Simulation summary

* otherwise clean Ge(001)-2×1, reaction SiCl2* → SiCl* + Cl* (decomposition of an adsorbed fragment; the group's Cl moves to a surface Ge atom that is two bonds from its site) bridging the two atoms of one dimer (Ge and Ge), 2.56 nm² cell: rev-vdW-DF2//r2SCAN+rVV10 (remark: not checked against measurements) ΔrE 0.17 eV